According to HSE06//r2SCAN+rVV10, the removal of one surface atom as NH3(g) on β-Si3N4(0001) bearing 6.0 OH and 6.0 NH per nm², following the adsorption of 1.3 HCl per nm² (1.50 nm² supercell) (remark: not checked against measurements; a rebuilt layer, which a real surface needn't reach; an upper bound; the starting surface has a lower form) has a removal energy (at the easiest site found, with any ligands taken from the surface) of 3.41 eV.

At the PBEsol ΔSCF on r2SCAN+rVV10 geometries level, a Ti atom (in Cl2HOTi; bonded to O and 2 Cl, and to 2 O of the surface) of the adsorbed product of the step O-TiCl3* + H2O → O-TiCl2(OH)* + HCl (earlier: TiCl4 binds at O-H and loses Cl as HCl) on hydroxylated anatase TiO2(001), with 4.7 terminal OH per nm² (coverage 0.78 per nm²) (remark: its lab check passed, but had no case like this; the real surface's full reconstruction is left out; the product may have lower forms; less sure for a transition metal in a compound) shows a core-level Ti 2p3/2 binding-energy shift (relative to the substrate's own line) of -0.12 eV.

At the rev-vdW-DF2 level, RuCl(CO)3 adsorbed on Al/Ru-terminated RuAl(110) shows a shortest bond from adsorbate Ru to surface Al of 2.53 Å, a shortest bond from adsorbate Ru to surface Ru of 2.71 Å, a shortest bond from adsorbate C to surface Ru of 1.97 Å, a shortest bond from adsorbate C to surface Al of 2.29 Å, a shortest bond from adsorbate O to surface Ru of 2.28 Å and a shortest bond from adsorbate Cl to surface Ru of 2.50 Å.

At the r2SCAN level, tetragonal SnO2 [P42/mnm, #136] (rutile type, tensile loading in the [100] direction, transverse and shear stresses relaxed) shows a volume change (at 15% tensile strain) of 3.6 %, a volume change (at 17.5% tensile strain) of 4.3 %, a volume change (at 20% tensile strain) of 5.2 % and a volume change (at 22.5% tensile strain) of 6.3 %.